First-principles data

1. gaseous Hf(NMe2)(OEt)⁻, doublet, anion of: (dimethylamido)(ethoxo)hafnium: ωB97X-D3(BJ) (remark: more diffuse functions might bind the anion more) Hf–N distance 2.087 Å, Hf–O distance 1.969 Å, θ_N-Hf-O 139 deg
2. the second intermediate in the aqueous cleavage of the Hf-N bond of Hf(NH2)3-NHHf(NH2)3 (a cluster model of a nitrogen-rich nitride of Hf) by HF2⁻, 3 further explicit waters, etchant at 1 mol/L, a path on which the metal first binds the new group; at this point: with the bond whole and a new group other than water on the metal: B3LYP-D4/C-PCM Hf–N distance to the leaving group 2.309 Å
3. gaseous Hf(NH2)2(NMe2)⁻, singlet, anion of: diamido(dimethylamido)hafnium: ωB97X-D3(BJ) Hf–N interatomic distance (central atom to ligand) 2.073 Å, narrowest N–Hf–N angle 113 deg, maximum bond angle θ(N-Hf-N) 129 deg
4. reactant complex of the gas-phase reaction Hf(N(CH3)2)3Cp + SiH3NHSiH3 → Hf(N(SiH3)2)(N(CH3)2)2Cp + HN(CH3)2, singlet; second reactant: a molecular model of an imide bridge; surface modeled: silicon nitride: ωB97X-D3(BJ) length of the Hf–N bond that is cleaved in the reaction 2.08 Å, Hf–N Mayer BO (bond cleaved in the reaction) 0.88, length of the H–N bond that is cleaved in the reaction 1.02 Å, H–N Mayer BO (bond cleaved in the reaction) 0.82, Hf-N bond distance (bond that forms during the reaction) 3.89 Å, Mayer bond order of the Hf–N bond formed in the reaction 0.04
5. gaseous Hf(NH2)(OMe)3: PBE0-D3(BJ) Hf-N internuclear separation (center-ligand) 2.037 Å, Hf-O internuclear separation (center-ligand) 1.919 Å, q_IAO of the central Hf 1.56 e, atoms-in-molecules (AIM) charge of the central Hf atom 2.65 e
6. gas-phase reaction Hf(MeCp)2(CH3)2 + Si(NH2)4 → Hf(NHSi(NH2)3)(MeCp)(CH3)2 + MeCpH, second reactant: a molecular model of an amino group; surface modeled: silicon nitride; MeCpH: 1-methylcyclopentadiene: ωB97X-D3(BJ) (remark: the new group bends back onto the metal, which a surface may not allow) length of the newly formed Hf–N bond in the first product 2.10 Å, first-product Mayer bond order for the newly created Hf–N bond 0.91, Hirshfeld atomic charge of hafnium in product 1 0.59 e
7. intermediate of the gas-phase ligand exchange Hf(N(CH3)2)4 + BH3 → HfH(N(CH3)2)3 + BH2N(CH3)2, in the singlet state, with the new bonds and those yet to be cleaved: ωB97X-D3(BJ) length of the Hf–N bond that is cleaved in the reaction 2.27 Å, Hf–N Mayer BO (bond cleaved in the reaction) 0.49, length of the B–H bond that is cleaved in the reaction 1.25 Å, B–H Mayer BO (bond cleaved in the reaction) 0.76, Hf-H bond distance (bond that forms during the reaction) 2.27 Å, Mayer bond order of the Hf–H bond formed in the reaction 0.17
8. gas-phase reaction Hf(CH3)2Cp2 + Si(NH2)4 → Hf(NHSi(NH2)3)(CH3)Cp2 + CH4, second reactant: a molecular model of an amino group; surface modeled: silicon nitride: ωB97X-D3(BJ) length of the newly formed Hf–N bond in the first product 2.07 Å, first-product Mayer bond order for the newly created Hf–N bond 1.04, Hirshfeld atomic charge of hafnium in product 1 0.56 e, length of the newly formed H–C bond in the second product 1.10 Å, Mayer bond order (MBO) of the newly formed H–C bond in the second product 1.00
9. second transition state in the aqueous cleavage of the Hf-N bond of Hf(NH2)3-NHHf(NH2)3 (a cluster model of a nitrogen-rich nitride of Hf) by HF2⁻, 3 further explicit waters, etchant at 1 mol/L, a path on which the metal first binds the new group; at this point: Hf-F forms: B3LYP-D4/C-PCM Hf–N distance to the leaving group 2.297 Å, imaginary frequency (absolute value) 106 cm^-1, length of the forming Hf–F bond 2.930 Å, forming bond–leaving group bond angle 62 deg
10. reactant complex of the gas-phase reaction Hf(N(CH3)2)3Cp + SiH3OH → Hf(N(CH3)2)2(OSiH3)Cp + HN(CH3)2, singlet; second reactant: a molecular model of a lone silanol, in its smallest model; surface modeled: silica: ωB97X-D3(BJ) length of the Hf–N bond that is cleaved in the reaction 2.07 Å, Hf–N Mayer BO (bond cleaved in the reaction) 1.07, length of the H–O bond that is cleaved in the reaction 0.96 Å, H–O Mayer BO (bond cleaved in the reaction) 0.93, Hf-O bond distance (bond that forms during the reaction) 2.26 Å, Mayer bond order of the Hf–O bond formed in the reaction 0.37
11. gaseous Hf(NMe2)3⁻, singlet, anion of: tris(dimethylamido)hafnium: ωB97X-D3(BJ) (remark: more diffuse functions might bind the anion more) Hf–N interatomic distance (central atom to ligand) 2.074 Å, narrowest N–Hf–N angle 119 deg, maximum bond angle θ(N-Hf-N) 120 deg
12. gaseous Hf(NMe2)2(OiPr)2: PBE0-D3(BJ) Hf-N internuclear separation (center-ligand) 2.035 Å, Hf-O internuclear separation (center-ligand) 1.926 Å, q_IAO of the central Hf 1.47 e, atoms-in-molecules (AIM) charge of the central Hf atom 2.56 e